Simulation summary

Q: What does r2SCAN+rVV10 give for SiMe4 adsorbed on hydroxylated β-Ga2O3(010), with 5.8 terminal OH and 5.8 bridging OH per nm² (coverage 0.73 per nm², intact)?
A: The minimum nonbonded H(ads)···Ga(surf) distance is 2.78 angstrom.